Simulation summary

substrate-free Hf0.5Zr0.5O2 film with a thickness of 8 cation layers, cut parallel to the (011) plane of the polar Pca21 crystal, [001] polar axis, Hf and Zr on alternating atomic planes, NH3 adsorbed on both surfaces at 3 per 37 Å² each | r2SCAN+rVV10 (remark: the same calculation in HSE06 missed its lab check; some molecules are loosely bound and turn easily; sensitive to the arrangement of H; the k-mesh can miss a band edge) | depth of the bulk valence band maximum below the vacuum level of the positive polar face 4.82 eV | depth of the bulk valence band maximum below the vacuum level of the negative polar face 5.75 eV
substrate-free ZrO2 film with a thickness of 6 cation layers, cut parallel to the (100) plane of the polar Pca21 crystal, polar c axis, coverage of 2 H2O per 26 Å² on each face | HSE06 on r2SCAN+rVV10 geometries (remark: not checked against measurements; sensitive to the arrangement of H; the k-mesh can miss a band edge) | average ionization potential of the two surfaces 7.14 eV | mean electron affinity of the two faces 1.45 eV | calculated VBM–CBM gap (counting any surface states) 5.69 eV
vacuum-separated HfO2 (001) slab containing 6 cation planes and constructed from the antipolar orthorhombic structure (space group Pbca), Miller indices refer to a 10.0 × 5.2 × 5.0 Å cell, 2 O per 52 Å² cell on each surface replaced by 2 F each | r2SCAN+rVV10 (remark: not checked against measurements; the k-mesh can miss a band edge) | average ionization potential of the two surfaces 9.02 eV | mean electron affinity of the two faces 4.17 eV | calculated VBM–CBM gap (counting any surface states) 4.85 eV